First-principles data

Calculations on MoO₂(OH)–OMoO₂OH + H2O (aqueous Mo–O cleavage, MoO₃ cluster model) (cluster-continuum, 1 added explicit waters, pure H2O, hydrolysis path) with LC-ωPBE-D3(BJ)/SMD//B3LYP-D4 (remark: this method missed its lab check; the metal has fewer neighbors than in many solids, so may react far more easily than its film; the metal may hold too few waters; ωB97M-V's barriers on metals are below measured ones; forms with a further bridge, which can be much lower, were left out) yield a Gibbs energy barrier at 25 °C (largest rise from the reactants or any minimum reached first) of 36.8 kJ/mol and a log10 of the Eyring rate per bond in s⁻¹ (25 °C, in pure water) of 6.3. With ωB97M-V/SMD//B3LYP-D4, we obtain for aqueous-phase Si–Cl bond breaking induced by the OH⁻ ion in Si(SiH₃)₃–Cl (model cluster for halogen-etched silicon) (plus 4 explicit H2O, etchant conc. 1 M, proceeding associatively) (remark: this method missed its lab check; rough, as its top isn't a saddle) a Gibbs energy barrier at 25 °C (largest rise from the reactants or any minimum reached first) of 29.9 kJ/mol, a log10 of the Eyring rate per bond in s⁻¹ (25 °C, 1 mol/L of etchant) of 7.6 and a log10 of the second-order Eyring rate constant per bond in L mol⁻¹ s⁻¹ (25 °C, dilute limit) of 7.6. Calculations on the aqueous cleavage of the Si-N bond of Si(OSiH3)3-NHSiH3 (a cluster model of silicon oxynitride) by water (helped by NH3) (3 further explicit waters, etchant at 1 mol/L, associative path) with ωB97M-V/C-PCM//B3LYP-D4 (remark: this method missed its lab check; ωB97M-V's Si-N barriers are far below those from measured etch rates) yield a Gibbs energy barrier at 25 °C (largest rise from the reactants or any minimum reached first) of 67.3 kJ/mol and a log10 of the Eyring rate per bond in s⁻¹ (25 °C, 1 mol/L of etchant) of 1.0. Calculations on NH₃-promoted aqueous Ge-Ge hydrolysis in germanium modeled as the GeH(GeH₃)₂-GeH₃ cluster (1 M etchant, +3 explicit H2O, direct reaction, no adduct formed) with ωB97M-V/C-PCM//B3LYP-D4 (remark: this method missed its lab check; ωB97M-V's barriers for Ge and SiGe are far above those from measured etch rates) yield a Gibbs energy barrier at 25 °C (largest rise from the reactants or any minimum reached first) of 150.0 kJ/mol and a log10 of the Eyring rate per bond in s⁻¹ (25 °C, 1 mol/L of etchant) of -13.5. With LC-ωPBE-D3(BJ)/SMD//B3LYP-D4, we obtain for the aqueous oxidation of the Si-Ge bond of SiH(GeH3)2-GeH3 (a cluster model of SiGe) by H2O2 with HF (3 further explicit waters, etchant at 1 mol/L, its parts already together, multistep oxidation) (remark: this method missed its lab check; ωB97M-V's barriers for Ge and SiGe are far above those from measured etch rates) a Gibbs energy barrier at 25 °C (largest rise from the reactants or any minimum reached first) of 159.1 kJ/mol and a log10 of the Eyring rate per bond in s⁻¹ (25 °C, 1 mol/L of preassociated etchant) of -15.1. With LC-ωPBE-D3(BJ)/SMD//B3LYP-D4, we obtain for the aqueous cleavage of the Si-B bond of Si(OH)3-BH3⁻ (a cluster model of boron-doped silicon) by F⁻ (3 further explicit waters, etchant at 1 mol/L, a second alternative to the lowest path found, dissociative path) (remark: this method missed its lab check; continuum solvation is poor at so high a charge) a Gibbs energy barrier at 25 °C (largest rise from the reactants or any minimum reached first) of 155.4 kJ/mol. Calculations on the aqueous cleavage of the Si-N bond of Si(NH2)F2-NHSiH3 (a cluster model of silicon nitride) by OH⁻ with N(CH3)4⁺ (3 further explicit waters, etchant at 1 mol/L, its parts already together, an alternative to the lowest path found, associative path) with PBE0-D3(BJ)/SMD//B3LYP-D4 (remark: this method missed its lab check; ωB97M-V's Si-N barriers are far below those from measured etch rates) yield a Gibbs energy barrier at 25 °C (largest rise from the reactants or any minimum reached first) of 49.0 kJ/mol. With PBE0-D3(BJ)/SMD//B3LYP-D4, we obtain for the hydrolytic cleavage of the Si–O bond in aqueous Si(OH)₃-OH (alternative associative route rather than the lowest found, in neat water with 4 additional explicit waters) (remark: this method missed its lab check) a Gibbs energy barrier at 25 °C (largest rise from the reactants or any minimum reached first) of 82.4 kJ/mol. Calculations on SiH₂(GeH₃)–OH + H2O (aqueous Si–O cleavage, SiGe cluster model) (associative reaction in pure water with 3 more waters included explicitly) with DLPNO-CCSD(T)/CBS//B3LYP-D4 plus ωB97M-V/SMD solvation (remark: this method missed its lab check) yield a Gibbs energy barrier at 25 °C (largest rise from the reactants or any minimum reached first) of 106.5 kJ/mol and a log10 of the Eyring rate per bond in s⁻¹ (25 °C, in pure water) of -5.9. Calculations on the aqueous cleavage of the Ge-O bond of Ge(OH)3-OSiH3 (a cluster model of SiGe's oxide) by F⁻ (6 further explicit waters, etchant at 1 mol/L, associative path) with r2SCAN-D4/SMD//B3LYP-D4 (remark: this method missed its lab check) yield a Gibbs energy barrier at 25 °C (largest rise from the reactants or any minimum reached first) of 46.7 kJ/mol and a log10 of the Eyring rate per bond in s⁻¹ (25 °C, 1 mol/L of etchant) of 4.6. Calculations on the aqueous cleavage of the Si-Cl bond of Si(SiH3)3-Cl (a cluster model of silicon after a halogen's etch) by water (6 further explicit waters, in pure water, direct path with no adduct) with PBE0-D3(BJ)/SMD//B3LYP-D4 (remark: this method missed its lab check) yield a Gibbs energy barrier at 25 °C (largest rise from the reactants or any minimum reached first) of 34.5 kJ/mol and a log10 of the Eyring rate per bond in s⁻¹ (25 °C, in pure water) of 6.7. With ωB97M-V/C-PCM//B3LYP-D4, we obtain for the aqueous cleavage of the In-N bond of InCl2(H2O)-NHIn(OH)2(H2O) (a cluster model of InN) by H3PO4 (3 further explicit waters, etchant at 1 mol/L, an alternative to the lowest path found, a path on which the metal first binds the new group) (remark: this method missed its lab check; the metal has fewer neighbors than in many solids, so may react far more easily than its film; the metal may hold too few waters; ωB97M-V's barriers on metals are below measured ones; forms with a further bridge, which can be much lower, were left out) a Gibbs energy barrier at 25 °C (largest rise from the reactants or any minimum reached first) of 71.8 kJ/mol. Calculations on Si–Si oxidation by HO₂⁻(aq) in silicon modeled as the SiF₃-SiH₂SiH₃ cluster (3 additional explicit waters, etchant concentration 1 mol L⁻¹, via a stepwise oxidation mechanism, not the lowest route located) with DLPNO-CCSD(T)/CBS//B3LYP-D4 plus ωB97M-V/SMD solvation (remark: this method missed its lab check; rough, as a constrained structure stands in for a saddle) yield a Gibbs energy barrier at 25 °C (largest rise from the reactants or any minimum reached first) of 27.9 kJ/mol. With r2SCAN-D4/SMD//B3LYP-D4, we obtain for H₃PO₄-induced splitting of Si(OH)₃-OSiH₃ (SiO₂ model cluster) at its Si–O bond under aqueous conditions (plus 2 explicit H2O, etchant conc. 1 M, proceeding associatively) (remark: this method missed its lab check) a Gibbs energy barrier at 25 °C (largest rise from the reactants or any minimum reached first) of 60.5 kJ/mol and a log10 of the Eyring rate per bond in s⁻¹ (25 °C, 1 mol/L of etchant) of 2.2. Calculations on the aqueous oxidation of the Si-Si bond of SiH(OSiH3)(SiH3)-SiH3 (a cluster model of silicon's native oxide) by ClO⁻ (3 further explicit waters, etchant at 1 mol/L, a second alternative to the lowest path found, multistep oxidation) with ωB97M-V/SMD//B3LYP-D4 (remark: this method missed its lab check; only the oxidant's O transfer was searched, and its Cl transfer may be much faster) yield a Gibbs energy barrier at 25 °C (largest rise from the reactants or any minimum reached first) of 47.6 kJ/mol. Calculations on solution-phase oxidation of the Ge-Ge linkage of Ge(GeH₃)₂(OH)-GeH₃ (a molecular cluster representing germanium) by CH3C(O)OOH together with HF in water (multi-step oxidation pathway, 3 extra explicit waters, 1 mol L⁻¹ pre-associated etchant) with r2SCAN-D4/SMD//B3LYP-D4 (remark: this method missed its lab check; ωB97M-V's barriers for Ge and SiGe are far above those from measured etch rates) yield a Gibbs energy barrier at 25 °C (largest rise from the reactants or any minimum reached first) of 62.8 kJ/mol and a log10 of the Eyring rate per bond in s⁻¹ (25 °C, 1 mol/L of preassociated etchant) of 1.8. Calculations on the aqueous oxidation of the Cd-Te bond of Cd(OH)(H2O)2-TeH (a cluster model of CdTe) by Br2 (3 further explicit waters, etchant at 1 mol/L, multistep oxidation) with PBE0-D3(BJ)/SMD//B3LYP-D4 (remark: this method missed its lab check; rough, as its top isn't a saddle; the metal has fewer neighbors than in many solids, so may react far more easily than its film; the metal may hold too few waters; ωB97M-V's barriers on metals are below measured ones) yield a Gibbs energy barrier at 25 °C (largest rise from the reactants or any minimum reached first) of 12.9 kJ/mol and a log10 of the Eyring rate per bond in s⁻¹ (25 °C, 1 mol/L of etchant) of 10.5. Calculations on Si-Si bond cleavage in SiH₂(NH₂)-SiH₃ by OH⁻ in aqueous solution (Si-rich SiN_x cluster model) (plus 3 explicit H2O, etchant conc. 1 M, proceeding associatively) with ωB97M-V/C-PCM//B3LYP-D4 (remark: this method missed its lab check) yield a Gibbs energy barrier at 25 °C (largest rise from the reactants or any minimum reached first) of 39.9 kJ/mol and a log10 of the Eyring rate per bond in s⁻¹ (25 °C, 1 mol/L of etchant) of 5.8. With ωB97M-V/SMD//B3LYP-D4, we obtain for the H₂PO₄⁻-induced splitting of the Si–N bond of the water-solvated silicon nitride cluster Si(NH₂)₂F-N(SiH₃)₂ (plus 3 explicit H2O, etchant conc. 1 M, proceeding associatively) (remark: this method missed its lab check; probably overstates the barrier, as another protonated group would leave first; ωB97M-V's Si-N barriers are far below those from measured etch rates) a Gibbs energy barrier at 25 °C (largest rise from the reactants or any minimum reached first) of 50.6 kJ/mol and a log10 of the Eyring rate per bond in s⁻¹ (25 °C, 1 mol/L of etchant) of 3.9. With LC-ωPBE-D3(BJ)/SMD//B3LYP-D4, we obtain for Ge(OH)₃–OGe(OH)₃ + H2O (aqueous Ge–O cleavage, GeO₂ cluster model) (no extra explicit H2O, [etchant] = 1 M, alternative associative pathway, not the lowest found) (remark: this method missed its lab check) a Gibbs energy barrier at 25 °C (largest rise from the reactants or any minimum reached first) of 112.5 kJ/mol. Calculations on the aqueous cleavage of the Si-N bond of Si(OH)2F-NHSiH3 (a cluster model of silicon nitride) by H2PO4⁻ (3 further explicit waters, etchant at 1 mol/L, associative path) with ωB97M-V/C-PCM//B3LYP-D4 (remark: this method missed its lab check; ωB97M-V's Si-N barriers are far below those from measured etch rates) yield a Gibbs energy barrier at 25 °C (largest rise from the reactants or any minimum reached first) of 48.1 kJ/mol and a log10 of the Eyring rate per bond in s⁻¹ (25 °C, 1 mol/L of etchant) of 4.4. Calculations on NH₄⁺-assisted cleavage by F⁻ of the Si–N bond in a Si(CH₃)₂(NH₂)-NHSiH₃ cluster representing SiCN in water (3 additional explicit water molecules, 1 M preassociated etchant, associative pathway) with PBE0-D3(BJ)/SMD//B3LYP-D4 (remark: this method missed its lab check; ωB97M-V's Si-N barriers are far below those from measured etch rates) yield a Gibbs energy barrier at 25 °C (largest rise from the reactants or any minimum reached first) of 63.0 kJ/mol and a log10 of the Eyring rate per bond in s⁻¹ (25 °C, 1 mol/L of preassociated etchant) of 1.7. Calculations on the aqueous cleavage of the Si-O bond of Si((CH2)3NH2)(OH)2-OSiH3 (a cluster model of a low-k film or a silane's monolayer) by acid hydrolysis with H3O⁺ (plus 3 explicit H2O, etchant conc. 1 M, proceeding associatively) with r2SCAN-D4/SMD//B3LYP-D4 (remark: this method missed its lab check) yield a Gibbs energy barrier at 25 °C (largest rise from the reactants or any minimum reached first) of 84.9 kJ/mol and a log10 of the Eyring rate per bond in s⁻¹ (25 °C, 1 mol/L of etchant) of -2.1. With LC-ωPBE-D3(BJ)/SMD//B3LYP-D4, we obtain for Si–N bond scission in aqueous SiF₃-NHSi(CH₃)₃, a molecular model of SiCN, by H2O with the aid of H₃PO₄ (3 additional explicit H₂O, etchant at 1 mol L⁻¹, alternative pathway (associative) rather than the lowest found) (remark: this method missed its lab check; ωB97M-V's Si-N barriers are far below those from measured etch rates) a Gibbs energy barrier at 25 °C (largest rise from the reactants or any minimum reached first) of 65.4 kJ/mol.